Relaxed structures from a DFT study of Al on Y's site next to N on O's site in Y2O3 (Ia-3)

They can include metastable forms, forms that only their symmetry keeps from distorting, and reference structures, such as a clean host or a free molecule. Many lattices were held, and may come from another functional. Learned potentials proposed many of the starting structures, and made any amorphous part.

A supercell with the defect (1 Al, 1 N, 47 O and 31 Y atoms, charge +3), relaxed in r2SCAN:
80
Lattice="0 10.6089 0 0 0 -10.6089 -10.6089 0 0" pbc="T T T"
Y -5.305 0.035 -10.584
Y -0.051 0.001 -10.561
Y -2.653 2.332 -10.6
Y -7.916 3.008 -10.589
Y -5.29 5.337 -10.588
Y -7.946 8.251 -10.545
O -3.809 3.936 -9.56
O -9.107 6.673 -9.558
O -1.502 9.237 -9.588
O -6.807 1.385 -9.523
O -6.356 9.105 -9.255
O -1.052 1.493 -9.238
O -9.555 3.804 -9.242
O -4.24 6.813 -9.236
O -3.941 1.059 -9.11
O -6.674 4.274 -9.103
O -1.371 6.34 -9.138
O -9.249 9.547 -9.126
Y -5.301 2.669 -8.281
Y -0.011 7.931 -8.302
Y -8.296 5.308 -7.958
Y -2.979 5.307 -7.961
Y -7.644 10.6 -7.966
Y -2.346 10.602 -8.003
Y -0.031 2.687 -7.646
Y -5.306 7.924 -7.643
O -9.288 1.065 -6.833
O -1.373 4.277 -6.765
O -6.687 6.344 -6.777
O -3.935 9.548 -6.815
O -4.249 3.802 -6.668
O -9.542 6.829 -6.661
O -1.084 9.091 -6.703
O -6.367 1.482 -6.611
O -1.558 1.373 -6.368
O -6.782 9.223 -6.379
O -9.109 3.931 -6.346
O -3.824 6.664 -6.345
Y -8.004 2.324 -5.411
Y -5.239 10.528 -5.422
Y -0.133 10.6 -5.434
Y -2.653 3.002 -5.311
Y -10.592 5.332 -5.294
Y -5.297 5.289 -5.325
Y -7.894 7.62 -5.327
Y -2.662 8.251 -5.296
O -8.949 9.573 -4.322
O -3.988 1.398 -4.235
O -6.772 3.754 -4.195
O -1.46 6.688 -4.24
O -9.45 1.294 -3.943
O -0.953 3.737 -3.934
O -6.333 6.749 -3.935
O -4.279 9.123 -3.947
N -8.381 0.24 -3.828
O -3.864 4.302 -3.797
O -9.208 6.482 -3.795
O -1.371 9.574 -3.841
Y -0.013 7.996 -2.963
Y -5.155 2.832 -2.901
Y -3.023 0.008 -2.652
Y -7.617 5.31 -2.644
Y -2.256 5.33 -2.636
Y -10.596 2.633 -2.278
Y -5.316 7.961 -2.324
Al -8.329 10.479 -1.96
O -1.359 1.035 -1.497
O -9.215 4.219 -1.505
O -3.911 6.366 -1.52
O -6.781 9.758 -1.535
O -4.246 1.516 -1.367
O -0.992 6.85 -1.38
O -9.464 9.21 -1.425
O -6.327 3.869 -1.348
O -8.979 1.279 -1.098
O -1.456 3.915 -1.062
O -6.794 6.728 -1.066
O -3.864 9.245 -1.064
Y -10.593 5.299 0.001
Y -2.662 7.624 -0.013

A supercell with the defect (1 Al, 1 N, 47 O and 31 Y atoms, charge +3), relaxed in HSE06:
80
Lattice="0 10.6089 0 0 0 -10.6089 -10.6089 0 0" pbc="T T T"
Y -5.306 0.037 -10.585
Y -0.053 0.002 -10.556
Y -2.653 2.33 -10.6
Y -7.915 3.013 -10.587
Y -10.592 5.301 -10.606
Y -5.291 5.336 -10.588
Y -7.945 8.256 -10.542
O -3.812 3.935 -9.56
O -9.108 6.674 -9.557
O -1.499 9.238 -9.584
O -6.801 1.387 -9.522
O -6.356 9.106 -9.252
O -1.053 1.493 -9.238
O -9.553 3.81 -9.24
O -4.24 6.806 -9.236
O -3.938 1.059 -9.113
O -6.674 4.272 -9.104
O -1.371 6.344 -9.14
O -9.246 9.546 -9.125
Y -5.298 2.669 -8.285
Y -0.008 7.931 -8.304
Y -8.298 5.308 -7.958
Y -2.98 5.305 -7.962
Y -7.637 10.598 -7.967
Y -2.342 10.603 -8.005
Y -0.028 2.687 -7.646
Y -5.302 7.921 -7.642
O -9.286 1.067 -6.836
O -1.372 4.274 -6.764
O -6.686 6.346 -6.773
O -3.927 9.542 -6.818
O -4.247 3.803 -6.67
O -9.539 6.824 -6.662
O -1.08 9.092 -6.703
O -6.366 1.474 -6.614
O -1.559 1.373 -6.368
O -6.769 9.22 -6.377
O -9.108 3.928 -6.346
O -3.826 6.662 -6.348
Y -8.003 2.316 -5.417
Y -5.224 10.523 -5.431
Y -0.138 10.599 -5.439
Y -2.651 3.006 -5.314
Y -10.59 5.33 -5.294
Y -5.294 5.288 -5.328
Y -7.889 7.617 -5.329
Y -2.657 8.249 -5.298
O -8.961 9.597 -4.324
O -3.993 1.395 -4.231
O -6.769 3.743 -4.195
O -1.454 6.685 -4.239
O -9.445 1.284 -3.953
O -4.273 9.12 -3.95
O -0.959 3.739 -3.932
O -6.337 6.741 -3.936
N -8.41 0.243 -3.819
O -3.862 4.298 -3.798
O -9.207 6.49 -3.798
O -1.374 9.569 -3.845
Y -0.019 7.993 -2.963
Y -5.152 2.836 -2.903
Y -3.027 0.007 -2.651
Y -7.614 5.31 -2.643
Y -2.255 5.33 -2.635
Y -10.602 2.639 -2.272
Y -5.313 7.957 -2.323
Al -8.338 10.483 -1.952
O -1.361 1.039 -1.493
O -9.216 4.221 -1.502
O -3.912 6.366 -1.518
O -6.79 9.765 -1.519
O -4.245 1.516 -1.367
O -6.329 3.873 -1.35
O -1.003 6.849 -1.381
O -9.473 9.211 -1.417
O -8.989 1.286 -1.09
O -1.451 3.917 -1.062
O -6.79 6.732 -1.067
O -3.872 9.243 -1.067
Y -2.664 7.622 -0.011

A supercell with the defect (1 Al, 1 N, 47 O and 31 Y atoms, charge +3), relaxed in PBEsol:
80
Lattice="0 10.6089 0 0 0 -10.6089 -10.6089 0 0" pbc="T T T"
Y -5.302 0.034 -10.583
Y -0.052 0 -10.557
Y -2.653 2.326 -10.6
Y -7.916 3.015 -10.586
Y -10.593 5.299 -10.606
Y -5.291 5.335 -10.588
Y -7.943 8.253 -10.539
O -3.816 3.934 -9.558
O -9.115 6.674 -9.555
O -1.495 9.235 -9.583
O -6.796 1.387 -9.521
O -1.053 1.487 -9.236
O -9.553 3.813 -9.238
O -4.238 6.803 -9.235
O -6.356 9.111 -9.25
O -3.935 1.062 -9.116
O -6.677 4.272 -9.109
O -1.373 6.345 -9.143
O -9.245 9.542 -9.126
Y -5.299 2.67 -8.289
Y -0.01 7.93 -8.307
Y -8.303 5.306 -7.958
Y -2.985 5.307 -7.962
Y -7.635 10.6 -7.966
Y -2.339 10.604 -8.006
Y -0.029 2.687 -7.642
Y -5.304 7.923 -7.638
O -9.286 1.069 -6.832
O -1.375 4.276 -6.761
O -6.689 6.348 -6.773
O -3.927 9.543 -6.813
O -4.247 3.81 -6.672
O -9.541 6.817 -6.666
O -1.085 9.098 -6.705
O -6.367 1.476 -6.618
O -1.556 1.378 -6.374
O -6.767 9.221 -6.382
O -9.117 3.926 -6.349
O -3.831 6.666 -6.349
Y -8.002 2.319 -5.417
Y -5.227 10.527 -5.43
Y -0.14 10.601 -5.439
Y -2.652 3.01 -5.316
Y -10.593 5.331 -5.293
Y -5.298 5.293 -5.328
Y -7.893 7.616 -5.333
Y -2.659 8.255 -5.295
O -8.955 9.585 -4.336
O -3.99 1.401 -4.231
O -6.765 3.756 -4.193
O -1.456 6.688 -4.237
O -9.446 1.293 -3.951
O -0.964 3.746 -3.929
O -6.34 6.746 -3.935
O -4.272 9.127 -3.949
N -8.395 0.239 -3.832
O -3.863 4.305 -3.805
O -9.209 6.488 -3.804
O -1.373 9.57 -3.846
Y -0.02 7.99 -2.965
Y -5.148 2.841 -2.906
Y -3.029 0.009 -2.652
Y -7.612 5.311 -2.643
Y -2.252 5.329 -2.635
Y -10.603 2.64 -2.269
Y -5.311 7.957 -2.319
Al -8.33 10.477 -1.954
O -1.362 1.039 -1.487
O -9.214 4.218 -1.496
O -3.91 6.367 -1.513
O -6.777 9.744 -1.511
O -4.243 1.512 -1.368
O -6.332 3.873 -1.351
O -1.003 6.84 -1.383
O -9.471 9.197 -1.415
O -8.992 1.287 -1.088
O -1.45 3.914 -1.063
O -6.786 6.727 -1.068
O -3.867 9.242 -1.068
Y -2.662 7.617 -0.011

A supercell with the defect (1 Al, 1 N, 47 O and 31 Y atoms, charge +3), relaxed in RPBE:
80
Lattice="0 10.6089 0 0 0 -10.6089 -10.6089 0 0" pbc="T T T"
Y -5.301 0.034 -10.584
Y -0.048 0.003 -10.56
Y -2.653 2.332 -10.602
Y -7.917 3.008 -10.586
Y -10.595 5.298 -10.606
Y -5.292 5.334 -10.589
Y -7.944 8.25 -10.545
O -3.803 3.938 -9.565
O -9.103 6.671 -9.564
O -1.505 9.241 -9.59
O -6.809 1.382 -9.524
O -6.349 9.098 -9.261
O -1.046 1.5 -9.241
O -9.561 3.799 -9.243
O -4.246 6.817 -9.238
O -3.94 1.055 -9.104
O -6.672 4.279 -9.094
O -1.369 6.336 -9.128
O -9.25 9.549 -9.119
Y -5.299 2.668 -8.281
Y -0.011 7.931 -8.301
Y -8.299 5.309 -7.959
Y -2.981 5.306 -7.959
Y -7.644 10.601 -7.967
Y -2.345 10.603 -8.001
Y -0.032 2.69 -7.645
Y -5.307 7.924 -7.642
O -9.291 1.065 -6.845
O -1.375 4.281 -6.768
O -6.687 6.339 -6.781
O -3.939 9.554 -6.817
O -4.255 3.795 -6.664
O -9.549 6.835 -6.657
O -1.077 9.085 -6.695
O -6.357 1.489 -6.609
O -1.567 1.368 -6.358
O -6.788 9.223 -6.381
O -9.107 3.938 -6.342
O -3.822 6.662 -6.338
Y -7.998 2.331 -5.418
Y -5.246 10.526 -5.417
Y -0.13 10.601 -5.432
Y -2.657 2.998 -5.308
Y -10.596 5.332 -5.291
Y -5.3 5.289 -5.324
Y -7.896 7.62 -5.328
Y -2.662 8.252 -5.292
O -8.925 9.579 -4.33
O -3.993 1.393 -4.237
O -6.784 3.757 -4.194
O -1.469 6.684 -4.239
O -9.435 1.313 -3.945
O -0.952 3.723 -3.939
O -6.333 6.757 -3.938
O -4.281 9.115 -3.948
N -8.348 0.254 -3.845
O -3.873 4.301 -3.786
O -9.213 6.482 -3.789
O -1.364 9.582 -3.831
Y -0.017 7.994 -2.958
Y -5.167 2.823 -2.905
Y -3.022 0.009 -2.652
Y -7.62 5.31 -2.644
Y -2.262 5.328 -2.632
Y -10.596 2.636 -2.278
Y -5.315 7.962 -2.324
Al -8.317 10.482 -1.97
O -6.754 9.764 -1.556
O -1.355 1.031 -1.504
O -9.221 4.226 -1.51
O -3.914 6.361 -1.525
O -4.252 1.52 -1.365
O -0.992 6.857 -1.374
O -9.46 9.201 -1.426
O -6.329 3.856 -1.344
O -8.97 1.285 -1.091
O -1.462 3.917 -1.059
O -6.799 6.723 -1.064
O -3.85 9.246 -1.06
Y -2.663 7.624 -0.011
